First-principles data

The recoil ejection of Mo from the surface of F/Mo(110) at a coverage of 1.2 atoms/nm² (0 K, 0.84 nm² cell, one trajectory: Mo kicked outward along the normal with 8.21 eV, 10 Mo-Mo and 1 Mo-F bonds to the surface, 1.48 Å below the topmost atom) was studied in r2SCAN molecular dynamics, where its perpendicular kinetic energy E⊥ of Mo at 14.31 fs equals 7.11 eV, its perpendicular kinetic energy E⊥ of Mo at 26.78 fs equals 5.62 eV, its perpendicular kinetic energy E⊥ of Mo at 43.57 fs equals 4.41 eV, its perpendicular kinetic energy E⊥ of Mo at 62.48 fs equals 3.32 eV, its perpendicular kinetic energy E⊥ of Mo at 82.1 fs equals 2.40 eV and its perpendicular kinetic energy E⊥ of Mo at 108.25 fs equals 1.58 eV.
Within RPBE//rev-vdW-DF2, the reaction Ti(HCl)(NH2)CpCl* → Ti(NH2)CpCl* + HCl* on N/Ti-terminated TiN(100) (remark: close to its periodic image, so may depend on the cell's size; a reactant or product has no intact minimum; the top lies below the separated reactants or products) is found to have an intrinsic activation energy of the surface step, from the adsorbed reactant of -0.01 eV.